Within transition-state theory on rev-vdW-DF2//r2SCAN+rVV10, the reaction Si-H* + SiH2I2 → Si-SiH2I* + HI (ligand exchange on a hydrogen-ended surface) on H-saturated Si(100)-(2×1) dimer surface, one H per dimer atom (lateral cell area of 1.18 nm²) (remark: not checked against measurements) is found to have a log10(rate/s⁻¹) per free site from the gas at 1 Torr, 100 °C of -14.0, a log10(rate/s⁻¹) per free site from the gas at 1 Torr, 200 °C of -10.8, a log10(rate/s⁻¹) per free site from the gas at 1 Torr, 300 °C of -8.8, a log10(rate/s⁻¹) per free site from the gas at 1 Torr, 400 °C of -7.3, a log10(k/s⁻¹) from the adsorbed state at 100 °C of -6.1 and a log10(k/s⁻¹) from the adsorbed state at 200 °C of -2.0.
An O atom (bonded to 4 Ga; 3.26 Å from the defect) at interstitial H (charge +1; as a hydroxyl; nearest metals Ga at 2.5 Å, Ga at 2.5 Å, Zn at 2.5 Å, Zn at 2.5 Å and Ga at 2.6 Å) in non-crystalline Ga-Zn oxide of metal composition Ga:Zn = 5:1 was studied in r²SCAN (remark: such values missed their lab check; a learned potential made the glass; includes a lasting rearrangement of the glass), where its ¹⁷O NMR quadrupolar coupling parameter C_Q equals -2.17 MHz and its electric field gradient asymmetry parameter equals 0.87.
the reaction TiCpN* → TiN* + (Cp)* on N/Ti-terminated TiN(100) was studied in RPBE//rev-vdW-DF2 (remark: this method puts whole depositions too far uphill), where its energy change of the surface reaction, each species adsorbed on its own equals 1.84 eV.
The carbon interstitial in OsAl [Pm-3m, No. 221] (CH4/H2 atmosphere at 1 bar per gas, in the absence of compound formation) was studied in r2SCAN+rVV10 on rescaled r2SCAN geometries (remark: not checked against measurements), where its log10 of the carbon solubility (atoms per host atom) at 100 °C equals -27.2, its log10 of the carbon solubility (atoms per host atom) at 400 °C equals -12.7 and its log10 of the carbon solubility (atoms per host atom) at 800 °C equals -5.8.
Al(110) slab, initially bare, with S surface coverage of 13.3 atoms per square nanometre (A = 0.90 nm² per surface cell) was studied in r2SCAN+rVV10 (remark: a rebuilt layer, which a real surface needn't reach), where its average Bader atomic charge before the modification, for lifted surface Al bonded to 4 of the added S equals -0.07 e, its ⟨q_Bader⟩ after modification, lifted surface Al bonded to 4 added S equals 2.35 e, its Al–Al distance prior to modification, averaged over the intact back bonds of a lifted surface Al that ends up bound to 4 added S equals 2.820 Å and its mean length after the modification step of the back bonds to aluminum that remain intact, at a lifted surface aluminum atom bonded to 4 of the added sulfur atoms equals 2.999 Å.
Within HSE06 ΔSCF on r2SCAN geometries, an O atom (neighbours Ga at 1.85 Å (which has 4 O), Zn at 1.94 Å (4 O), In at 2.15 Å (4 O); 2.47 Å from the defect) at an O vacancy (charge +2; the missing O was bonded to 1 In, 1 Ga and 1 Zn; nearest metals In at 2.3 Å, Zn at 2.4 Å, Ga at 2.8 Å, In at 3.1 Å and Ga at 3.4 Å) in underdense amorphous InGaZnO4 of density 5.24 g/cm³ (remark: not checked against measurements; a learned potential made the glass; without the cell's charged background, about 0.2 eV higher per unit of positive charge) is found to have a ΔBE(O 1s) relative to the O mean in the defect-free film of 0.96 eV.
wurtzite-structure Al0.75Sc0.25N containing 4.17 at.% calcium and 4.17 at.% silicon relative to total cations (stress-free, Al32Sc12Si2Ca2N48 SQS supercell, one configuration) was studied in HSE (remark: this method missed its lab check), where its calculated electronic band gap (counting any defect levels) equals 4.26 eV.
An S atom (in FS; bonded to F, and to 2 Ru of the surface) of reacted SF4 (split into FS (on Ru), F (on Al) and 2 × F (on Al and Ru)) on bare (110) face of RuAl (coverage 1.00 × 10¹⁴ cm⁻²) was studied in PBEsol ΔSCF on r2SCAN+rVV10 geometries (remark: its lab check passed, but had no case like this; other products may be lower), where its Fermi-referenced S 2p3/2 XPS binding energy calibrated to a single measured peak equals 163.10 eV.
gaseous VCl3(NMe2) (name: trichloro(dimethylamido)vanadium) was studied in binary-encounter-Bethe (BEB) theory on Hartree-Fock orbitals with an ωB97M-V threshold (remark: not checked against measurements; its ionization threshold is unsure; Hartree-Fock's electronic state may differ from DFT's), where its total electron ionization (EI) cross-section maximum equals 19.3 Å² and its electron energy at the ionization cross section maximum equals 75 eV.
Within ωB97X-D3(BJ), the gas-phase ligand exchange NbCl5 + AlH3 → NbHCl4 + AlH2Cl is found to have a Δ_rS(298 K, 1 bar) of 27.9 J/(mol K) and a ΔZPE of reaction of 6.5 kJ mol⁻¹.
gaseous Ga(SiCl3)Cl2⁺ (doublet, cation of: dichloro(trichlorosilyl)gallium) was studied in ωB97X-D3(BJ), where its zero-point energy correction equals 0.246 eV, its lowest harmonic vibrational frequency equals 16 cm^-1 and its highest vibrational frequency in the harmonic approximation equals 707 cm^-1.
MgPd5P [P4/mmm, No. 123] ((101)-oriented single crystal, current direction [010], completely diffuse boundary scattering at the surfaces) was studied in r2SCAN + a Boltzmann size-effect model (remark: not checked against measurements; its bulk resistivity comes from a calculation that missed its lab check), where its electrical resistivity as a 5 nm thin film at 295 K equals 29.1 uOhm cm, its electrical resistivity as a 10 nm thin film at 295 K equals 21.4 uOhm cm and its electrical resistivity as a 20 nm thin film at 295 K equals 17.0 uOhm cm.
Within PBEsol + Boltzmann transport, O-covered NiAl(110) (CsCl structure type), 4.3 O atoms nm⁻², random deposition followed by annealing (mean of 2 realizations, slab cross-section 93 Å²) (remark: the same calculation in r2SCAN missed its lab check on pure metals) is found to have a surface diffuseness 1 − p (0 = fully specular) of 0.822, a direction-averaged (ρ − ρ_bulk)·d per surface of a thick film of 11.32 μΩ cm nm, a resistivity increase due to surface scattering times film thickness, per surface, for thick films carrying current along [001] of 7.31 μΩ cm nm and a resistivity increase due to surface scattering times film thickness, per surface, for thick films carrying current along [1-10] of 15.36 μΩ cm nm.
CH* → C* + H* on C-precovered Rh(111) (4.0 C atoms/nm²) (lateral cell area: 1.01 nm²) was studied in RPBE//rev-vdW-DF2 (remark: not checked against measurements), where its energy change of the surface reaction, each species adsorbed on its own equals 0.82 eV.
Within rev-vdW-DF2, an ordered monolayer of the carboxylic acid C13H23F3O2 (R-COOH → RCOO* + ½ H2, R = 12,12,12-trifluorododecyl) on bare (0001)-oriented ruthenium surface (packing density 4.54 molecules/nm², 2 per supercell) is found to have a tail gauche bond count of 0 per cell, a mean number of surface anchoring bonds of 2 per molecule and an average adsorbate–substrate bond length d(O–Ru) of 2.09 Å.
EtI adsorbed on bare monoclinic WO3(001) (coverage 0.92 per nm², intact) was studied in r2SCAN+rVV10, where its total Bader charge summed over the adsorbate atoms, net of nuclear charge equals 0.15 e and its ΔE_vac on adsorption equals -0.65 eV.
Ti at the Σ9 (221)[1-10] symmetric tilt grain boundary in fcc Cu (replacing Cu, 2.61 solute atoms per nm²) was studied in r2SCAN + Landauer transport (remark: this method missed its lab check on pure metals' clean boundaries; may not be converged), where its increase in resistance-area product over the clean boundary equals 0.331 fΩ m², its area-normalized resistance equals 0.581 fΩ m², its mean reflection coefficient for electrons equals 39.9 % and its Landauer G/A equals 0.6861 ×10¹⁵ S/m².
Within ωB97M-V/SMD//B3LYP-D4 with 12 explicit outer waters, [TiOCl2(H2O)3](aq) (octahedral coordination, spin singlet) is found to have a sum of IAO charges on the outer-shell water molecules of 0.23 e.
Within r²SCAN, rock salt GaN with Sc on 16.7% of the cation sites (stress-free, one quasi-random Ga40Sc8N48 cell) (remark: the same calculation in r2SCAN+rVV10 missed its lab check) is found to have a relative energy with respect to the wurtzite phase of 666.8 meV per formula unit.
Within GGA-PBEsol, Au self-diffusion along the Σ11 (113)[1-10] symmetric tilt grain boundary in fcc Au (remark: the same calculation in r2SCAN missed its lab check; may depend on the cell's width) is found to have a migration energy of the Au self-interstitial atom (SIA) in the [1-10] direction of 0.33 eV and a migration energy of the Au self-interstitial atom (SIA) in the [33-2] direction of 0.33 eV.
Within ωB97X-D3(BJ), gaseous TaH3 (name: tantalum trihydride) is found to have a net Hirshfeld charge on the Ta atom of 0.48 e, a Hirshfeld charge on each H atom of -0.16 e, an unpaired spin population on tantalum from Hirshfeld analysis of 1.95, a lowest integrated spin density on a single H atom (Hirshfeld partitioning) of 0.00 and a highest H Hirshfeld spin population of 0.02.
the gas-phase dissociation InCl2(NC4H8)⁺ → InCl(NC4H8)⁺ (as loosely held pieces) + Cl (ligand: pyrrolidino) was studied in ωB97M-V//ωB97X-D3(BJ) (remark: not checked against measurements; the ion is at best metastable), where its energy of dissociation at 0 K equals 0.84 eV.
AlH2Br_ads → AlHBr_ads + H_ads on aluminum-terminated Al3Ti(110) was studied in optB88-vdW//rev-vdW-DF2 (remark: the same calculation in rev-vdW-DF2 missed its lab check), where its barrier height from the adsorbed reactant to the transition state equals 0.43 eV and its transition-state energy referenced to the vapor-phase reactant equals -1.47 eV.
the reactant complex of the gas-phase protolysis WH2Cp2 + CH3OH → WH2(CH3O)Cp + CpH (spin multiplicity 1) was studied in PBE0-D3(BJ)//ωB97X-D3(BJ) (remark: not checked against measurements), where its ΔH(298 K) relative to separated reactants equals -30.4 kJ mol⁻¹.